1. monoclinic YSc4N5 (yttrium scandium nitride) (C2/m, #12), ε_biax = +2% in the (001) plane: DFT-r2SCAN theoretical E_g (direct) 1.196 eV
2. trigonal TiSeS (P-3m1, #164): PBE+D3(BJ) DOS within ~0.2 eV of E_F 0.275 states/eV per atom, G_Hill 33.85 GPa, VRH Young's modulus 81.29 GPa, elastic stiffness constant C11 131.6 GPa, elastic stiffness constant C12 26.40 GPa, elastic stiffness constant C13 14.79 GPa
3. orthorhombic Li-Hf-Zr compound LiHfZr2 (Pmm2, #25), under an applied pressure of 4.5 GPa: DFT-PBEsol DOS within ~0.2 eV of E_F 1.141 states/eV per atom
4. tetragonal HfZrO4 (hafnium zirconium oxide) (P4/nbm, #125): DFT-r2SCAN ΔE_f -3.8 eV per atom